At the HISS level, a near-interface V_Si at SiO2/4H-SiC(11-20) (4-fold C-coordinated site in 4H-SiC, 6.8 Å away from interface 1) (remark: one site in one model; a metastable level in HSE06; the defect moves or rebonds away from this site; the same calculation in HSE06 missed its lab check) shows a defect level (+1/-1) above EV of 4H-SiC of 2.28 eV.